chromium diantimonide (#58), (0 1 0) facet, d_slab = 13.8 Å
functional: DFT-PBE
remark: not the ground state
workfunction: 4.65 eV

ordered GeS₀.₅Te₀.₅ (#8), (0 1 0) facet, d_slab = 11.9 Å
functional: DFT (LDA)
calculated E_g: 0.73 eV

CaBe₂Ge₂ (#129), (1 0 0) facet, d_slab = 6.1 Å
functional: DFT (LDA)
remark: doubtful: it includes the strain energy of another functional's geometry
surface energy σ: 1.40 J/m2

lanthanum disilicate (#11)
functional: DFT-r2SCAN
unit-cell parameter a: 5.125 Å
unit cell dimension b: 8.666 Å
cell length c: 7.614 Å

CoNiSi4 (R-3m), Ru substituting for Co, 1 in 4
functional: DFT-PBEsol
energy of substitution: 0.97 eV

ordered BiScS₁.₅Te₁.₅ (#8)
functional: r2SCAN+rVV10
hole effective mass m_h* harmonically averaged over directions: 0.432 mₑ

B1 cadmium oxide
functional: DFT-PBEsol
K_0: 144 GPa
experimental value: bulk modulus 148 GPa (monteponite, 298 K, isothermal, K' fixed at 4)

La2Y2ScAl3O12 (P-4)
functional: PBE+rVV10L
hole effective mass m_h* harmonically averaged over directions: 1.099 mₑ